First-principles data

Calculations on RuCu3 (Pm-3m, cubic) with GGA-PBEsol yield a G_VRH of 53.91 GPa, an aggregate Young's modulus Y (VRH) of 148.6 GPa, a C11 of 228.4 GPa, a C12 of 190.1 GPa, a C44 of 104.4 GPa and an unscreened plasma energy averaged over polarisation directions of 4.392 eV. Calculations on Cs2TiSe3 (Cmcm, orthorhombic) with MACE-MPA-0+D3(BJ) (machine-learned potential) yield a G_VRH of 5.99 GPa, an aggregate Young's modulus Y (VRH) of 16.54 GPa, a Poisson's ratio (Voigt–Reuss–Hill average) of 0.380, a longitudinal sound velocity v_l (polycrystalline) of 2.645 km s⁻¹, an aggregate shear-wave velocity V_S of 1.163 km s⁻¹ and an elastic-constant Debye temperature T_D of 120.2 K.